Simulation summary

Crystal	Symmetry	Theory	Cell volume per atom [Å3/atom]
tetragonal barium manganese zirconium oxide Ba16MnZr7O32	P4/mmm	r2SCAN0	16
orthorhombic GeI3Br4	Amm2	r2SCAN+rVV10	39
tetragonal Al2CS	I-42d	r2SCANh	15
GaNb(PO4)2(SO4)	Cc	r2SCAN	14